crystal  space group  system  method  IP [eV]
BeGeAs2  I-42d  (110) surface, 3.8 Å film  r²SCAN  5.59